Relaxed structures from a DFT study of a free-standing (001) film of 6 cation layers cut from antipolar orthorhombic (Pbca) ZrO2; indexed on a 10.1 × 5.3 × 5.1 Å cell, bare, doped with 2 La for Zr and 1 O vacancy per 53 Å² cell

They can include metastable forms, forms that only their symmetry keeps from distorting, and reference structures, such as a clean host or a free molecule. Many lattices were held, and may come from another functional. Learned potentials proposed many of the starting structures, and made any amorphous part.

A film (2 La, 47 O and 22 Zr atoms), relaxed in r2SCAN+rVV10:
71
Lattice="5.2627 0 0 0 10.0684 0 0 0 29.2" pbc="T T F"
O 1.603 4.987 7.002
O 4.233 10 6.988
O 1.871 1.879 7.7
O 4.502 3.042 7.703
Zr 0.013 1.272 8.141
Zr 2.646 3.643 8.15
Zr 0.436 6.011 8.231
Zr 3.064 8.975 8.217
O 4.628 7.826 8.739
O 1.995 7.157 8.759
O 4 5.198 9.297
O 1.364 9.789 9.274
O 3.914 0.204 9.497
O 1.288 4.713 9.518
O 0.589 2.028 10.196
O 3.218 2.89 10.199
Zr 5.177 8.822 10.648
Zr 2.407 1.111 10.709
Zr 5.036 3.801 10.721
Zr 2.542 6.143 10.669
O 0.716 7.067 11.281
O 3.343 7.913 11.257
O 4.048 0.16 11.941
O 1.302 9.766 11.922
O 1.413 4.746 11.983
O 3.935 5.222 11.958
O 2.005 2.023 12.687
O 4.635 2.89 12.662
Zr 0.179 1.097 13.232
Zr 0.25 6.115 13.233
Zr 2.856 8.84 13.189
Zr 2.835 3.814 13.264
O 2.035 7.064 13.814
O 4.663 7.904 13.784
O 3.908 0.163 14.453
O 1.304 4.726 14.539
O 4.048 5.205 14.525
O 1.393 9.789 14.458
O 0.649 2.034 15.235
O 3.325 2.877 15.181
Zr 2.482 1.122 15.725
Zr 5.117 8.79 15.7
Zr 5.118 3.832 15.84
Zr 2.499 6.13 15.789
O 0.652 7.018 16.283
O 3.295 7.93 16.3
O 4.048 0.194 16.931
O 1.316 9.766 16.982
O 1.417 4.747 17.115
O 3.919 5.185 17.1
O 2.029 2.084 17.746
O 4.668 2.891 17.801
Zr 0.222 1.07 18.15
Zr 0.227 6.124 18.294
Zr 2.874 8.964 18.275
Zr 2.861 3.81 18.498
O 4.67 7.978 18.699
O 1.958 7.23 18.761
O 4.067 0.273 19.454
O 3.987 5.419 19.624
O 1.42 10.005 19.58
O 1.343 4.847 19.714
O 3.343 2.889 20.418
Zr 5.228 8.813 20.639
Zr 2.491 6.507 20.756
O 3.203 8.414 21.042
La 2.867 0.845 21.309
O 0.579 6.97 21.3
La 4.944 4.385 21.402
O 5.155 0.271 21.919
O 3.142 5.356 22.212

A film (2 La, 47 O and 22 Zr atoms), relaxed in r2SCAN+rVV10:
71
Lattice="5.2627 0 0 0 10.0684 0 0 0 29.2" pbc="T T F"
O 1.592 5.029 6.999
O 4.219 10.046 6.987
O 1.859 1.923 7.701
O 4.492 3.088 7.7
Zr 0.001 1.317 8.14
Zr 2.635 3.687 8.148
Zr 0.424 6.052 8.229
Zr 3.052 9.018 8.215
O 4.615 7.868 8.736
O 1.981 7.199 8.758
O 3.987 5.242 9.297
O 1.35 9.833 9.271
O 3.901 0.247 9.495
O 1.275 4.755 9.517
O 0.574 2.073 10.195
O 3.205 2.933 10.196
Zr 5.164 8.864 10.645
Zr 2.392 1.156 10.707
Zr 5.022 3.847 10.72
Zr 2.527 6.187 10.669
O 0.701 7.107 11.28
O 3.326 7.956 11.252
O 4.031 0.199 11.939
O 1.286 9.808 11.916
O 1.397 4.785 11.984
O 3.918 5.263 11.959
O 1.987 2.063 12.686
O 4.616 2.931 12.661
Zr 0.159 1.136 13.228
Zr 0.235 6.146 13.235
Zr 2.835 8.877 13.184
Zr 2.817 3.852 13.265
O 2.015 7.101 13.819
O 4.644 7.937 13.775
O 3.885 0.196 14.449
O 1.371 9.826 14.445
O 1.284 4.758 14.544
O 4.03 5.238 14.53
O 0.623 2.068 15.231
O 3.301 2.911 15.185
Zr 2.453 1.155 15.721
Zr 5.103 8.813 15.684
Zr 2.476 6.151 15.797
Zr 5.093 3.862 15.85
O 0.634 7.047 16.291
O 3.28 7.954 16.294
O 4.022 0.217 16.927
O 1.289 9.792 16.957
O 1.387 4.769 17.122
O 3.893 5.211 17.108
O 1.989 2.102 17.743
O 4.633 2.909 17.817
Zr 0.181 1.08 18.147
Zr 2.859 8.977 18.247
Zr 0.204 6.148 18.314
Zr 2.816 3.828 18.507
O 4.641 7.992 18.722
O 1.954 7.248 18.766
O 4.046 0.289 19.491
O 1.406 9.977 19.514
O 3.957 5.426 19.631
O 1.312 4.876 19.722
O 3.243 2.898 20.428
Zr 5.201 8.848 20.666
Zr 2.483 6.546 20.772
O 3.211 8.458 21.152
La 2.643 0.84 21.286
O 0.568 7 21.283
La 4.899 4.363 21.385
O 0.305 0.308 21.893
O 3.135 5.382 22.213

A film (2 La, 47 O and 22 Zr atoms), relaxed in r2SCAN+rVV10:
71
Lattice="5.2627 0 0 0 10.0684 0 0 0 28.9" pbc="T T F"
O 1.559 5.053 6.982
O 4.198 10.063 7.005
O 1.832 1.937 7.695
O 4.46 3.103 7.693
Zr 5.239 1.343 8.148
Zr 2.604 3.71 8.136
Zr 0.392 6.082 8.208
Zr 3.025 9.049 8.234
O 1.951 7.234 8.734
O 4.574 7.899 8.775
O 3.951 5.266 9.259
O 1.325 9.855 9.31
O 3.875 0.277 9.525
O 1.24 4.788 9.489
O 0.541 2.098 10.181
O 3.172 2.957 10.189
Zr 2.503 6.241 10.641
Zr 2.353 1.184 10.723
Zr 4.996 3.876 10.699
Zr 5.114 8.92 10.679
O 0.668 7.157 11.258
O 3.305 7.986 11.311
O 1.363 4.841 11.929
O 3.887 5.292 11.903
O 3.983 0.244 12.007
O 1.244 9.831 11.981
O 1.939 2.098 12.632
O 4.592 2.966 12.665
Zr 2.762 3.884 13.203
Zr 0.174 6.245 13.171
Zr 0.151 1.174 13.278
Zr 2.821 8.968 13.27
O 1.959 7.19 13.794
O 4.591 7.992 13.885
O 1.242 4.868 14.44
O 3.969 5.296 14.423
O 3.872 0.274 14.597
O 1.352 9.862 14.581
O 0.668 2.141 15.124
O 3.22 2.953 15.129
Zr 5.062 3.899 15.66
Zr 2.469 6.27 15.681
Zr 2.394 1.206 15.867
Zr 5.028 8.932 15.86
O 0.651 7.164 16.366
O 3.203 8.03 16.375
O 1.427 4.85 16.975
O 3.932 5.297 16.957
O 3.914 0.266 17.188
O 1.165 9.878 17.189
O 4.606 2.875 17.406
O 1.904 2.16 17.833
Zr 2.938 3.881 18.207
Zr 0.232 6.138 18.205
Zr 0.013 1.229 18.459
Zr 2.758 9.026 18.478
O 4.446 7.845 18.731
O 1.714 7.292 19.181
O 4.057 5.318 19.512
O 1.424 4.569 19.568
O 1.412 0.116 19.801
O 4.013 0.095 19.785
O 4.053 2.732 19.776
La 0.066 8.396 20.823
Zr 2.556 6.03 20.911
Zr 5.148 4.144 21.038
La 2.703 1.609 21.162
O 3.168 7.816 21.496
O 0.657 6.046 21.609
O 0.687 2.453 21.716
O 3.362 4.435 21.918

A film (2 La, 47 O and 22 Zr atoms), relaxed in r2SCAN+rVV10:
71
Lattice="5.2627 0 0 0 10.0684 0 0 0 29.4" pbc="T T F"
O 1.525 4.973 7.018
O 4.154 9.972 7.014
O 1.787 1.854 7.711
O 4.423 3.018 7.69
Zr 5.194 1.254 8.159
Zr 2.572 3.617 8.154
Zr 2.986 8.947 8.241
Zr 0.357 5.985 8.251
O 1.911 7.134 8.793
O 4.544 7.798 8.777
O 3.921 5.172 9.31
O 1.289 9.764 9.294
O 3.842 0.169 9.525
O 1.208 4.686 9.538
O 0.504 2.001 10.209
O 3.147 2.858 10.17
Zr 2.331 1.093 10.718
Zr 4.948 3.781 10.736
Zr 2.458 6.112 10.691
Zr 5.101 8.804 10.676
O 0.647 7.056 11.324
O 3.281 7.864 11.322
O 1.233 9.737 11.945
O 3.959 0.124 11.981
O 1.337 4.736 12.017
O 3.852 5.197 11.97
O 1.932 2.015 12.638
O 4.519 2.862 12.638
Zr 0.122 1.106 13.203
Zr 2.802 8.804 13.224
Zr 2.75 3.805 13.308
Zr 0.143 6.123 13.258
O 1.925 7.081 13.932
O 4.578 7.903 13.883
O 3.971 5.206 14.521
O 1.317 9.748 14.506
O 3.797 0.164 14.551
O 1.23 4.731 14.568
O 0.587 2.066 15
O 3.22 2.834 15.253
Zr 2.301 1.107 15.734
Zr 2.387 6.117 15.827
Zr 5.034 9.03 15.835
Zr 5.077 3.767 15.883
O 3.675 7.637 16.529
O 0.998 7.572 16.654
O 3.668 4.885 17.03
O 0.982 5.155 17.006
O 0.96 0.132 17.062
O 3.689 0.381 17.211
O 0.518 2.732 17.602
Zr 4.863 6.41 17.987
La 2.376 8.764 18.477
Zr 5.015 1.186 18.648
O 2.861 6.455 18.833
La 2.087 4.201 18.93
O 4.922 8.019 19.273
O 3.808 2.664 19.632
O 1.304 0.433 19.671
O 5.226 5.302 19.712
O 4 0.175 20.311
O 1.221 2.885 20.76
Zr 3.565 6.79 20.822
O 2.051 8.072 20.795
Zr 4.682 3.667 21.184
Zr 0.364 9.133 21.228
Zr 2.546 1.365 21.264
O 3.095 4.962 21.331
O 4.701 7.679 22.152
O 1.359 0.306 22.386
O 3.863 2.367 22.358

A film (2 La, 47 O and 22 Zr atoms), relaxed in r2SCAN+rVV10:
71
Lattice="5.2627 0 0 0 10.0684 0 0 0 29.6" pbc="T T F"
O 1.589 4.978 7.008
O 4.227 9.991 6.997
O 1.859 1.867 7.708
O 4.493 3.032 7.708
Zr 0.002 1.264 8.152
Zr 2.635 3.632 8.153
Zr 0.423 6.001 8.238
Zr 3.058 8.962 8.222
O 1.984 7.147 8.765
O 4.617 7.816 8.751
O 3.984 5.188 9.303
O 1.358 9.779 9.287
O 3.907 0.188 9.506
O 1.272 4.7 9.524
O 0.574 2.015 10.215
O 3.204 2.876 10.189
Zr 2.403 1.097 10.718
Zr 5.013 3.792 10.727
Zr 2.522 6.132 10.672
Zr 5.173 8.826 10.664
O 0.705 7.059 11.278
O 3.34 7.895 11.282
O 1.302 9.757 11.941
O 4.041 0.155 11.951
O 1.384 4.739 11.991
O 3.906 5.216 11.965
O 2 2.021 12.679
O 4.591 2.889 12.658
Zr 0.181 1.13 13.22
Zr 0.208 6.128 13.228
Zr 2.875 8.799 13.202
Zr 2.787 3.827 13.285
O 2.01 7.063 13.835
O 4.687 7.921 13.806
O 3.919 0.178 14.458
O 4.009 5.196 14.537
O 1.403 9.766 14.485
O 1.247 4.777 14.559
O 0.641 2.102 15.151
O 3.219 2.887 15.201
Zr 2.466 1.07 15.658
Zr 2.451 6.102 15.792
Zr 5.088 8.954 15.795
Zr 5.022 3.814 15.888
O 3.49 7.818 16.218
O 0.935 7.368 16.606
O 3.868 0.208 17.005
O 1.173 0.159 17.059
O 1.219 4.795 17.127
O 3.864 5.331 17.126
O 4.482 2.819 17.694
Zr 0.07 6.281 18.291
La 2.601 8.652 18.426
Zr 5.172 1.093 18.457
La 2.666 4.02 18.901
O 4.859 8.069 18.951
O 1.903 6.411 19.281
O 1.221 2.324 19.567
O 1.175 9.908 19.708
O 3.806 0.444 19.781
O 4.37 5.308 19.903
Zr 2.2 1.212 20.923
O 3.584 2.783 21.136
Zr 5.123 9.009 21.066
O 3.206 8.396 21.188
O 1.437 4.628 21.332
Zr 2.361 6.53 21.398
Zr 4.771 4.347 21.617
O 0.688 7.429 21.88
O 0.769 0.492 22.102
O 3.704 5.624 22.603

A film (2 La, 47 O and 22 Zr atoms), relaxed in r2SCAN+rVV10:
71
Lattice="5.2627 0 0 0 10.0684 0 0 0 29.5" pbc="T T F"
O 1.67 4.966 7.002
O 4.3 9.969 6.994
O 1.931 1.85 7.688
O 4.566 3.016 7.69
Zr 0.078 1.25 8.142
Zr 2.71 3.612 8.143
Zr 0.499 5.979 8.232
Zr 3.135 8.943 8.221
O 4.691 7.793 8.75
O 2.053 7.128 8.777
O 4.061 5.167 9.297
O 1.435 9.759 9.281
O 3.984 0.167 9.504
O 1.348 4.68 9.517
O 0.652 1.998 10.187
O 3.28 2.853 10.174
Zr 2.475 1.078 10.712
Zr 5.089 3.769 10.719
Zr 2.596 6.107 10.671
Zr 5.255 8.803 10.655
O 0.794 7.054 11.315
O 3.43 7.861 11.29
O 1.377 9.73 11.938
O 4.12 0.119 11.953
O 1.458 4.719 11.98
O 3.986 5.192 11.96
O 2.062 1.992 12.645
O 4.668 2.849 12.633
Zr 0.257 1.098 13.227
Zr 0.291 6.087 13.248
Zr 2.948 8.768 13.187
Zr 2.861 3.79 13.264
O 2.081 7.051 13.888
O 4.719 7.85 13.896
O 3.995 0.111 14.47
O 1.333 4.725 14.544
O 4.088 5.143 14.529
O 1.493 9.718 14.491
O 0.713 2.042 15.129
O 3.281 2.811 15.128
Zr 2.539 1.019 15.675
Zr 2.526 6.028 15.817
Zr 5.175 8.904 15.816
Zr 5.054 3.732 15.88
O 3.873 7.51 16.536
O 1.2 7.429 16.628
O 3.895 0.058 16.993
O 1.208 0.143 17.064
O 1.191 4.807 17.083
O 3.837 5.102 17.104
O 4.457 2.683 17.613
Zr 5.25 6.329 18.125
Zr 5.172 1.035 18.47
La 2.619 8.603 18.488
La 2.603 4.015 18.916
O 4.89 8.033 19.054
O 1.87 6.387 19.252
O 1.166 2.301 19.576
O 1.175 9.885 19.73
O 3.793 0.421 19.789
O 4.432 5.247 19.765
Zr 2.175 1.196 20.928
O 3.554 2.78 21.076
Zr 5.105 8.981 21.087
O 3.179 8.378 21.18
O 1.44 4.604 21.306
Zr 2.304 6.521 21.375
Zr 4.765 4.339 21.516
O 0.665 7.418 21.936
O 0.753 0.487 22.113
O 3.707 5.616 22.506

A film (2 La, 47 O and 22 Zr atoms), relaxed in r2SCAN+rVV10:
71
Lattice="5.2627 0 0 0 10.0684 0 0 0 29.4" pbc="T T F"
O 1.589 4.946 7.037
O 4.207 9.966 7.025
O 1.851 1.843 7.737
O 4.484 3.007 7.737
Zr 5.255 1.236 8.175
Zr 2.629 3.606 8.185
Zr 0.42 5.971 8.264
Zr 3.046 8.933 8.254
O 1.975 7.115 8.797
O 4.617 7.788 8.756
O 3.983 5.16 9.339
O 1.343 9.752 9.307
O 3.894 0.166 9.532
O 1.271 4.673 9.555
O 0.569 1.993 10.228
O 3.198 2.851 10.239
Zr 2.383 1.078 10.741
Zr 2.516 6.093 10.716
Zr 5.162 8.773 10.669
Zr 5.02 3.769 10.758
O 3.311 7.886 11.241
O 0.687 7.02 11.321
O 4.025 0.113 11.98
O 1.387 4.687 12.023
O 3.918 5.175 12
O 1.268 9.727 11.953
O 1.971 1.964 12.731
O 4.61 2.827 12.697
Zr 2.814 8.777 13.169
Zr 0.149 1.052 13.274
Zr 2.815 3.756 13.302
Zr 0.242 6.055 13.301
O 2.069 6.976 13.771
O 4.602 7.838 13.796
O 3.868 0.066 14.502
O 1.372 9.704 14.504
O 1.296 4.621 14.578
O 4.038 5.118 14.558
O 3.283 2.759 15.221
O 0.59 1.917 15.318
Zr 5.076 8.766 15.676
Zr 2.438 1.043 15.777
Zr 2.469 6.02 15.824
Zr 5.086 3.77 15.93
O 0.73 7.04 16.039
O 3.505 7.692 16.754
O 3.997 0.05 17.039
O 1.231 4.801 17.123
O 3.759 4.984 17.069
O 1.205 9.481 17.121
O 2.065 1.684 17.737
O 4.839 2.815 17.945
Zr 0.166 0.967 18.209
La 5.134 6.452 18.302
Zr 2.794 9.024 18.475
La 2.578 3.7 18.672
O 1.925 7.252 18.965
O 4.036 0.447 19.675
O 1.433 10.025 19.734
O 3.858 5.245 19.869
O 4.056 8.013 20.002
O 1.209 5.048 20.644
Zr 2.517 6.704 20.938
O 3.474 2.893 21.158
Zr 2.671 1.048 21.262
Zr 5.249 9.353 21.263
Zr 4.693 4.485 21.457
O 1.195 7.879 21.796
O 0.842 1.045 21.945
O 3.613 9.804 22.309
O 3.717 5.85 22.375

A film (2 La, 47 O and 22 Zr atoms), relaxed in r2SCAN+rVV10:
71
Lattice="5.2627 0 0 0 10.0684 0 0 0 29.4" pbc="T T F"
O 1.537 4.936 7.026
O 4.161 9.918 7.022
O 1.791 1.81 7.685
O 4.425 2.978 7.675
Zr 5.203 1.217 8.151
Zr 2.577 3.569 8.155
Zr 0.365 5.942 8.257
Zr 2.998 8.904 8.255
O 1.913 7.096 8.819
O 4.549 7.75 8.804
O 3.932 5.131 9.317
O 1.299 9.718 9.305
O 3.854 0.126 9.539
O 1.22 4.652 9.546
O 0.526 1.971 10.161
O 3.165 2.804 10.156
Zr 2.329 1.05 10.72
Zr 4.962 3.726 10.733
Zr 2.472 6.08 10.698
Zr 5.107 8.771 10.692
O 0.67 7.039 11.4
O 3.303 7.816 11.368
O 3.978 0.084 12.014
O 1.335 4.689 12.024
O 3.843 5.142 11.983
O 1.22 9.704 11.975
O 1.963 1.982 12.591
O 4.588 2.821 12.624
Zr 0.172 1.085 13.312
Zr 2.792 3.699 13.32
Zr 0.172 6 13.256
Zr 2.834 8.872 13.264
O 1.507 7.33 14.144
O 4.106 7.496 14.103
O 4.053 5.09 14.536
O 1.499 9.851 14.507
O 3.982 0.065 14.573
O 1.427 4.832 14.563
O 0.765 2.007 15.069
O 3.339 2.735 15.124
Zr 2.682 6.281 15.547
Zr 2.514 1.088 15.789
La 0.069 8.616 15.945
La 5.214 3.798 16.149
O 3.069 7.992 16.615
O 0.656 6.276 16.868
O 3.043 4.87 17.083
O 4.088 0.564 17.337
O 1.479 10.034 17.32
O 1.564 2.509 17.625
Zr 3.007 9.077 18.465
Zr 0.331 1.119 18.682
Zr 2.661 3.818 18.693
Zr 0.498 6.496 18.849
O 4.948 8.284 18.823
O 4.406 2.904 19.026
O 2.372 7.275 19.11
O 4.141 5.365 19.629
O 1.587 9.895 19.822
O 4.145 0.282 20.048
O 1.471 4.9 19.959
O 1.403 2.369 20.351
Zr 4.973 3.859 20.945
Zr 2.898 6.484 21.065
O 0.908 7.095 21.219
Zr 0.177 8.939 21.18
Zr 2.579 1.046 21.296
O 3.597 8.246 21.642
O 3.978 2.382 21.801
O 3.91 5.103 22.097
O 1.205 0.07 22.378

A film (2 La, 47 O and 22 Zr atoms), relaxed in r2SCAN+rVV10:
71
Lattice="5.2627 0 0 0 10.0684 0 0 0 29.4" pbc="T T F"
O 1.507 4.982 7.021
O 4.126 9.981 7.02
O 1.765 1.867 7.698
O 4.397 3.035 7.685
Zr 5.173 1.271 8.153
Zr 2.548 3.626 8.159
Zr 0.336 5.998 8.247
Zr 2.969 8.962 8.257
O 1.89 7.148 8.79
O 4.531 7.811 8.786
O 3.905 5.19 9.319
O 1.266 9.779 9.304
O 3.824 0.194 9.535
O 1.189 4.713 9.542
O 0.491 2.035 10.173
O 3.131 2.874 10.177
Zr 2.298 1.11 10.721
Zr 4.934 3.789 10.738
Zr 2.447 6.141 10.681
Zr 5.076 8.825 10.688
O 3.24 7.907 11.288
O 0.641 7.087 11.371
O 3.932 0.165 12.004
O 1.319 4.755 12.018
O 3.82 5.216 11.992
O 1.182 9.774 11.962
O 1.911 2.053 12.612
O 4.551 2.9 12.656
Zr 0.141 6.069 13.245
Zr 2.8 8.907 13.233
Zr 0.118 1.128 13.298
Zr 2.745 3.776 13.311
O 4.314 7.723 13.849
O 1.628 7.293 14.131
O 1.435 9.865 14.486
O 3.9 0.136 14.577
O 1.312 4.819 14.584
O 3.953 5.263 14.59
O 0.67 1.997 15.103
O 3.241 2.801 15.13
Zr 2.512 6.215 15.697
Zr 2.435 1.118 15.77
La 0.001 8.646 15.884
La 5.108 3.804 16.145
O 3.041 7.977 16.59
O 0.6 6.273 16.893
O 2.961 4.811 17.161
O 4.02 0.565 17.344
O 1.421 10.023 17.305
O 1.468 2.508 17.645
Zr 2.944 9.075 18.456
Zr 0.264 1.104 18.675
Zr 2.57 3.758 18.774
Zr 0.429 6.495 18.884
O 4.878 8.278 18.85
O 4.333 2.88 19.089
O 2.312 7.268 19.107
O 4.079 5.353 19.656
O 1.527 9.893 19.819
O 1.403 4.903 20.009
O 4.081 0.274 20.055
O 1.368 2.371 20.357
Zr 4.91 3.854 20.981
Zr 2.838 6.482 21.074
O 0.843 7.101 21.213
Zr 0.109 8.944 21.183
Zr 2.529 1.034 21.307
O 3.532 8.246 21.657
O 3.925 2.366 21.838
O 3.836 5.1 22.121
O 1.144 0.07 22.38

A film (2 La, 47 O and 22 Zr atoms), relaxed in r2SCAN+rVV10:
71
Lattice="5.2627 0 0 0 10.0684 0 0 0 29.2" pbc="T T F"
O 1.581 4.953 6.999
O 4.202 9.932 6.986
O 4.467 2.991 7.639
O 1.834 1.83 7.651
Zr 5.248 1.23 8.116
Zr 2.625 3.585 8.125
Zr 0.41 5.955 8.233
Zr 3.038 8.919 8.22
O 1.954 7.111 8.8
O 4.592 7.762 8.769
O 3.976 5.144 9.286
O 1.339 9.736 9.26
O 3.894 0.14 9.501
O 1.263 4.667 9.527
O 0.565 1.985 10.133
O 3.206 2.821 10.124
Zr 5.146 8.775 10.65
Zr 2.371 1.068 10.686
Zr 5.002 3.744 10.709
Zr 2.519 6.087 10.676
O 3.349 7.821 11.333
O 0.723 7.055 11.393
O 3.891 5.158 11.947
O 1.262 9.709 11.919
O 4.014 0.081 11.965
O 1.372 4.693 12.018
O 1.994 1.983 12.57
O 4.608 2.823 12.593
Zr 0.191 1.078 13.247
Zr 0.242 6.022 13.247
Zr 2.839 8.873 13.222
Zr 2.836 3.712 13.297
O 1.596 7.32 14.149
O 4.155 7.512 14.078
O 1.481 9.843 14.446
O 3.956 0.084 14.507
O 4.116 5.055 14.469
O 1.524 4.901 14.57
O 0.706 1.97 15.036
O 3.266 2.798 15.153
Zr 2.833 6.285 15.553
Zr 2.482 1.103 15.751
La 0.018 8.671 15.889
La 0.062 3.808 16.106
O 2.706 8.031 16.593
O 4.8 6.295 16.739
O 3.967 0.428 17.219
O 1.319 0.024 17.258
O 1.94 5.193 17.421
O 1.662 2.445 17.579
O 4.341 3.104 18.259
Zr 2.846 9.092 18.404
Zr 0.124 1.271 18.491
Zr 0.372 6.362 18.578
Zr 2.5 3.745 18.849
O 4.747 8.163 18.893
O 2.046 7.404 19.193
O 3.985 5.439 19.618
O 1.39 10.006 19.693
O 3.951 0.425 19.897
O 1.314 5.052 20.099
O 0.998 2.467 20.168
O 3.399 2.93 20.865
Zr 2.301 1.147 21.04
Zr 4.84 4.267 21.023
Zr 0.015 8.959 21.025
Zr 2.645 6.666 21.091
O 3.409 8.459 21.529
O 0.801 7.233 21.604
O 0.933 0.287 22.187
O 3.777 5.373 22.214

A film (2 La, 47 O and 22 Zr atoms), relaxed in r2SCAN+rVV10:
71
Lattice="5.2627 0 0 0 10.0684 0 0 0 29.2" pbc="T T F"
O 1.62 5.017 6.982
O 4.204 10.017 6.975
O 1.348 7.84 7.324
O 4.424 3.026 7.63
O 1.885 1.738 7.791
Zr 2.73 9.153 7.977
Zr 5.177 1.299 8.123
Zr 2.568 3.665 8.086
Zr 0.445 6.249 8.097
O 3.811 7.75 8.948
O 3.98 5.191 9.165
O 1.333 4.798 9.391
O 1.236 9.832 9.45
O 3.826 0.265 9.483
O 0.912 7.198 9.93
O 0.547 2.182 10.097
O 3.15 2.984 10.325
Zr 2.641 6.169 10.488
Zr 4.943 8.81 10.495
Zr 2.328 1.23 10.57
Zr 5.084 3.968 10.673
O 3.433 7.805 11.581
O 1.237 5.167 11.836
O 3.817 5.202 11.846
O 4.013 0.236 12.025
O 0.784 8.544 12.279
O 1.733 1.134 12.558
O 4.946 2.971 12.638
Zr 2.557 9.07 13.087
La 2.499 3.657 13.242
La 5.158 6.465 13.244
Zr 5.138 1.214 13.552
O 2.746 7.357 14.144
O 1.175 5.043 14.699
O 3.845 5.009 14.715
O 1.187 9.821 14.726
O 3.832 9.898 14.674
O 1.131 2.353 15.098
O 3.839 2.36 15.067
Zr 2.47 1.048 15.927
Zr 5.133 3.907 15.863
Zr 2.556 6.233 15.866
Zr 5.117 8.979 16.152
O 0.67 7.169 16.411
O 3.35 7.987 16.723
O 1.426 4.827 17.23
O 3.965 5.272 17.189
O 4.029 0.315 17.321
O 1.291 9.899 17.298
O 1.981 2.169 17.807
O 4.624 2.956 17.829
Zr 0.291 6.211 18.413
Zr 2.813 3.897 18.485
Zr 0.182 1.272 18.58
Zr 2.972 8.893 18.579
O 2.089 7.15 19.038
O 4.826 8.032 18.998
O 4.061 5.347 19.658
O 1.452 9.87 19.726
O 1.338 4.854 19.886
O 4.019 0.272 19.974
O 0.759 2.247 20.443
O 3.385 2.883 20.376
Zr 4.911 4.053 20.947
Zr 2.306 1.074 21.005
Zr 2.661 6.38 21.041
Zr 0.097 8.766 21.06
O 3.47 8.159 21.401
O 0.843 7.002 21.578
O 1.125 0.056 22.225
O 3.72 5.038 22.18

A film (2 La, 47 O and 22 Zr atoms), relaxed in r2SCAN+rVV10:
71
Lattice="5.2627 0 0 0 10.0684 0 0 0 29.5" pbc="T T F"
O 1.468 4.994 7.002
O 4.097 9.976 7.032
O 1.732 1.874 7.672
O 4.354 3.036 7.679
Zr 5.147 1.281 8.146
Zr 2.507 3.637 8.146
Zr 0.298 6.022 8.22
Zr 2.943 8.981 8.287
O 1.852 7.173 8.779
O 4.502 7.83 8.822
O 3.867 5.208 9.273
O 1.237 9.799 9.335
O 1.153 4.752 9.521
O 3.795 0.228 9.556
O 0.469 2.069 10.133
O 3.086 2.904 10.179
Zr 2.252 1.14 10.737
Zr 4.905 3.815 10.703
Zr 2.414 6.177 10.659
Zr 5.042 8.865 10.719
O 3.205 7.947 11.285
O 0.64 7.148 11.438
O 3.806 5.254 11.934
O 3.908 0.193 12.046
O 1.282 4.789 11.983
O 1.137 9.811 12.001
O 1.833 2.069 12.604
O 4.535 2.91 12.609
Zr 2.716 3.797 13.244
Zr 2.752 8.934 13.23
Zr 0.109 6.067 13.256
Zr 0.085 1.184 13.374
O 4.215 7.679 13.868
O 1.599 7.304 14.277
O 3.877 5.146 14.481
O 1.443 9.888 14.522
O 3.883 0.128 14.591
O 1.27 4.833 14.553
O 3.206 2.711 14.955
O 0.675 1.98 15.298
Zr 2.516 6.131 15.726
La 5.223 8.641 15.821
Zr 2.5 1.109 15.869
La 4.979 3.813 16.141
O 4.394 6.435 16.666
O 1.888 4.737 17.139
O 1.59 7.45 17.236
O 3.684 9.73 17.292
O 1.092 0.184 17.449
O 3.497 2.243 17.522
Zr 0.139 6.388 18.536
Zr 2.273 8.956 18.647
Zr 4.76 0.972 18.676
O 4.48 4.567 18.691
Zr 2.599 3.702 18.763
O 1.002 2.443 19.201
O 3.804 7.346 19.235
O 3.365 0.079 19.854
O 1.513 5.086 19.896
O 1.239 7.632 19.895
O 0.751 10.036 20.044
O 3.676 2.543 20.256
Zr 5.243 3.849 20.742
Zr 2.017 1.251 21.098
Zr 2.844 6.639 21.144
O 4.058 5.15 21.557
Zr 0.461 8.567 21.706
O 1.132 2.821 21.909
O 3.844 8.17 21.921
O 1.356 6.965 22.379
O 1.521 0.015 22.498
